With r2SCAN+rVV10, we obtain for PtP2S6 in C2 a calculated layer band gap of 1.50 eV, a calculated layer least direct gap of 1.66 eV and a calculated layer band gap with spin-orbit coupling of 1.48 eV.
With HSE06, we obtain for CeCdBr6 in C2/m a calculated layer band gap of 2.32 eV.
With HSE06, we obtain for HfZrS6 in Pm a calculated layer band gap of 1.98 eV.
With HSE06, we obtain for HfSnS4 in P2/m a calculated layer band gap of 1.20 eV.
Calculations on PuO2(SeO3) in P21/m with HSE06 yield a calculated layer band gap of 3.15 eV.
With HSE06, we obtain for C8H8O4Zn in P-1 a calculated layer band gap of 5.70 eV.
Calculations on FeTaSe3 in P21/m with HSE06 yield a calculated layer band gap of 0.26 eV.
With HSE06, we obtain for VTeO4 in P21/c a calculated layer band gap of 3.48 eV.
Calculations on Cd(OH)2 in P-3m1 with HSE06 yield a calculated layer band gap of 3.85 eV.
With HSE06, we obtain for RuTe2 in C2/m a calculated layer band gap of 1.25 eV.
Calculations on C7H7BF3KO in Pca21 with HSE06 yield a calculated layer band gap of 5.00 eV.
With r2SCAN+rVV10, we obtain for C9H6N3O7Tb in P-1 (remark: 4f levels left out) a calculated layer band gap of 2.51 eV and a calculated layer least direct gap of 2.51 eV.
With HSE06, we obtain for CuC5N2H5I in P-1 a calculated layer band gap of 1.29 eV.
Calculations on C26H26Cu2N8O8 in P-1 with r2SCAN+rVV10 yield a calculated layer band gap of 1.79 eV and a calculated layer least direct gap within one spin of 2.08 eV.
Calculations on InTaSe4 in C2/m with HSE06 yield a calculated layer band gap of 0.30 eV.
Calculations on BaAsSe2F in P-1 with HSE06 yield a calculated layer band gap of 2.41 eV.